- Ba2VO4 (P21/c): r²SCAN+U shear modulus 32.8 GPa, Young's modulus 85.0 GPa, Poisson ratio 0.29, density 5.33 g/cm³, hydrostatic bulk modulus 67.4 GPa, universal anisotropy index 0.36
- Ba2Ag2Zn (C2/m): DFT (r2SCAN) states at the Fermi level per eV per atom of its element (Ba 5d) 0.91, states at the Fermi level per eV per atom of its element (Ag 4d) 0.029, states at the Fermi level per eV per atom of its element (Zn 3d) 0.004